First-principles data

Task: estimate the SevenNet-l3i5 (machine-learned potential) result for PuSF in P4/nmm.
Answer: volume per atom 19.3 Å³/atom

Q: What does r²SCAN+D3(BJ) give for CuCl4 in C2/m?
A: The volume per atom is 25.7 Å³/atom.

Task: estimate the r²SCAN result for Cs2PdAuO4 in Amm2.
Answer: volume per atom 24.4 Å³/atom

Task: estimate the MACE-MPA-0 (machine-learned potential) result for CoNiSi in Pnma.
Answer: volume per atom 10.7 Å³/atom

Q: What does r²SCAN give for Cs5HF4 in I4/m?
A: The volume per atom is 27.9 Å³/atom.

Q: What does PET-OMat-S (machine-learned potential) give for BaSr3Bi2S in I4mm?
A: The volume per atom is 39.8 Å³/atom.

Q: What does PBEsol give for GeP2 in Pa-3?
A: The volume per atom is 17.4 Å³/atom.

Task: estimate the SevenNet-l3i5 (machine-learned potential) result for LiCu3 in Pm-3m.
Answer: volume per atom 11.9 Å³/atom